First-principles data

Within CHGNet 0.3.0 (machine-learned potential), a sheet of In2TeS is found to have an E_mix (reference: InTe and InS sheets of the same type) of 10.49 meV atom⁻¹.
Within DFT (LDA), a two-dimensional (2D) nanosheet of In6STe5 (remark: doubtful: it includes the strain energy of another functional's geometry) is found to have an E_mix (reference: InTe and InS sheets of the same type) of 7.731 meV atom⁻¹.